Compound & Symmetry & Case & Functional & Remark & Work function φ [eV] \\
\hline
VMoSi & P-62m & (10-10) surface, 5.7 Å film & r2SCAN+SOC & - & 4.82 \\
ZrTiCoPd & - & (110)-oriented slab, thickness t ≈ 8 Å (ordered-cell indices), Fe substitution at the outermost Co sites & hybrid DFT (HSE06) & - & 3.89 \\
Sc2Cu2Sn & Cmmm & (110) surface, 15.8 Å film & DFT (PBEsol) & - & 3.38 \\
VCr$_8$ & I4/mmm & (110) slab, thickness t = 12.0 Å & rMS-RPBEl & - & 4.63 \\
LuBiO2 & R-3m & (11-20) surface, 5.1 Å film & mTASK & - & 2.37 \\
Hf2CSn & R3m & (11-20) surface, 9.9 Å film & hybrid DFT (HSE06) & - & 3.57 \\
Pd2B & Pnnm & (010) surface, 7.6 Å film & SG4 & - & 4.46 \\
half-Heusler TiRhSb & - & (110) slab, thickness t = 6.4 Å & r2SCAN+D3(BJ)-ATM & - & 4.22 \\
CuAl$_{11}$ & C2/m & (100) slab, thickness t = 7.2 Å & DFT (PBEsol) & - & 3.94 \\
Ta4Nb4Mo & I4/mmm & (100) surface, 9.8 Å film & DFT (r2SCAN) & - & 3.68 \\
FeCoGaSi & F$\bar{4}$3m & (110) slab, thickness t = 3.9 Å & DFT (r2SCAN) & doubtful: the cells may be in different spin or electronic states, so their differences needn't come from the stated change & 4.66 \\
ZrBi & P4/nmm & (100) slab, thickness t = 11.9 Å & DFT (PBEsol) & - & 3.93 \\
SrPdNiAl$_5$ & Imm2 & (010) slab, thickness t = 10.8 Å & DFT (PBEsol) & - & 3.95 \\
BaCu$_8$P$_4$ & P$\bar{1}$ & (100) slab, thickness t = 10.1 Å & DFT (r2SCAN) & - & 4.64 \\
Sb$_2$S$_2$Te & R3m & 2D sheet, thickness of 3 layers & PBEsol+D3(BJ)-ATM & doubtful & 4.05 \\
Ti$_4$MoC$_4$ & I4/m & (100) slab, thickness t = 10.1 Å & hybrid DFT (HSE06) & - & 3.76 \\